{"compound": "HfS₂", "space_group": "P6₃/mmc", "system": "valence-band holes", "method": "r2SCAN + SOC", "remark": "The undoped crystal's own electrons and holes change the coefficient by 10 μV/K or more up to 10¹⁸ per cm³ at 900 K, and the second set's often at heavier doping and lower temperature too. Those values hang on the gap, and on giving electrons and holes the same relaxation time. r2SCAN usually makes a gap too narrow. HSE06 gives these bands a gap of 1.82 eV", "(S²σ/τ)_max at T = 900 K [×10¹⁰ W/(m K² s)]": 80}